First-principles data

When Ba4SbBr5 [C2/m] is calculated with r2SCAN+SOC (remark: doubtful: it includes the strain energy of another functional's geometry), the enthalpy of formation is -2.30 eV atom⁻¹.
When a neutral Ti antisite on the Ta site in TiTaCo3Cu [#160] (24-atom simulation cell, with respect to the elemental phases) is calculated with DFT-HSE06 (remark: doubtful: it includes the strain energy of another functional's geometry), the energy of formation is -0.11 eV.
We ran DFT-r2SCAN on the Mn2Au3Al(110) surface [#99] (4.8 Å thick film) and found that its net spin moment is 1.46 μ_B/atom.
We ran PBEsol+SOC on Cu substituting for Mg in MgHgO2 [R-3m] (1 in 13) and found that its total spin moment per cell is 0.997 Bohr magnetons, its largest local spin magnetic moment μ_spin is 0.603 Bohr magnetons and its maximum absolute local orbital moment is 0.071 Bohr magnetons.